First-principles data

Ti3CN2 (Immm); r2SCAN meta-GGA; compression modulus 286 GPa
KCuTe (P63/mmc), neutral Cu vacancy, Cu-rich; r2SCAN+rVV10; energy of formation -0.24 eV
ZnAl4S7 (Pmn21), (100) surface; r2SCAN+rVV10; surface energy 0.56 J/m2
Bi11In20NbSe48 (P1); r2SCAN+rVV10; ρ 6.24 g/cm³; ΔE vs. competing phases 100 meV/atom; cohesive energy (E_coh) 3.22 eV per atom; D(EF) 0.00 per eV per atom
Bi5MnZr10 (I422); r2SCAN meta-GGA; highest magnetic moment on any atom 3.77 μ_B; magnetization 0.00 T; absolute DOS spin polarization at EF 0.00 %; energy of the lowest non-ferromagnetic order relative to the ferromagnetic state -21 meV per magnetic atom
CuEr4S3 (Cmmm); r2SCAN meta-GGA; formation energy per atom -1.74 eV per atom
NO4Tb (Aem2); HSE06 hybrid DFT (remark: 4f levels left out); calculated Eg 4.70 eV
F6MgNi2 (P-31m); r2SCAN meta-GGA; ρ 4.38 g/cm³; ΔE vs. competing phases 30 meV/atom; cohesive energy (E_coh) 4.55 eV per atom
alpha-arsenic(III) telluride, Ga interstitial defect; a hydrogen-like model (on r2SCAN+rVV10's band mass) (remark: a hydrogen-like estimate); depth of the donor charge transition level from the CBM 0.00 eV
AsScTe (Pnma), temperature: 300; a constant relaxation time in r2SCAN with spin-orbit coupling; thermopower of the undoped material at 300 K 108 μV K⁻¹
h-boron nitride, Si substituting for N; r2SCAN+rVV10, against HSE06's band edges; acceptor level above the VBM 3.02 eV; depth ΔE of the deepest defect level from the closer of Ec and Ev 2.50 eV; defect luminescence band maximum 1.94 eV; classical carrier capture barrier ΔEb 1.67 eV
Hg3I4Te (Cc); r2SCAN+rVV10; ρ 6.56 g/cm³; ΔE vs. competing phases 17 meV/atom; cohesive energy (E_coh) 1.61 eV per atom; vs experiment: Hg3I4Te (cubic, F-43m): density 7.03 g/cm³ (experimental; cell contents Hg2.48Te0.8I3.20)
beta-tin(II) selenide (Cmcm); r2SCAN+rVV10; ρ 6.21 g/cm³; ΔE vs. competing phases 20 meV/atom; cohesive energy (E_coh) 3.54 eV per atom; vs experiment: SnSe (Pnma): cohesive energy 619 kJ/mol (heats of formation); SnSe (orthorhombic distorted rock salt, Pnma): density 6.18 g/cm³ (300 K)
Nb3P (I-4); r2SCAN meta-GGA; A({001})/A_total from the Wulff construction 1.1 %
CNTa6 (P-31c); r2SCAN meta-GGA; formation energy per atom -0.55 eV per atom
Ca2MoO4 (Pbca), (001) slab; r2SCAN+U; surface energy 0.93 J/m2